crystal & symmetry & case & theory & cell length a [Å] & unit cell dimension c [Å] & theoretical density [g/cm3] & average distance from each atom to its closest neighbor [Å] & shortest N nearest-neighbour distance [Å] & longest N bond length in the first coordination shell [Å] \\
\hline
Ga$_2$NP & P3m1 & pressurized to 10 GPa & DFT (PBEsol) & 3.405 & 5.725 & 5.327 & 2.019 & 1.920 & 2.032 \\